Simulation summary

r²SCAN+rVV10 run on α-cristobalite SiO₂(101) surface with 4.9 single silanol groups per nm², band of the antisymmetric Si-O stretch of O bonded to Mg and two Si (one mode per cell) at the reacting site after the step Mg-O-H* + HfCl4 → Mg-O-HfCl3* + HCl (earlier: MgCp2 binds at O-H and loses Cp as CpH, then H2O replaces the grafted group's Cp with OH, releasing CpH), lateral cell size 1.6 nm² (remark: the product may have lower forms) finished: mean bond distance of the stretching bonds = 1.652 Å, Cartesian force constant of the bonded pair projected onto the bond axis = 20.5 eV/Å²
r²SCAN+rVV10 run on bare buckled-dimer Si(100)-p(2×2) surface, band of the C-C stretch of CH bonded to two C and Hf (mixed with the rock of CH3 bonded to N; the lower in wavenumber of 2 such; one mode per cell) at the reacting site after the step HfCp(NMe2)3 → Hf(C5H5)(NMe2)2* + NMe2*, lateral cell size 1.2 nm² (remark: the product may have lower forms) finished: mean bond distance of the stretching bonds = 1.417 Å, Cartesian force constant of the bonded pair projected onto the bond axis = 28.8 eV/Å², share of the assigned vibration in the band = 49 %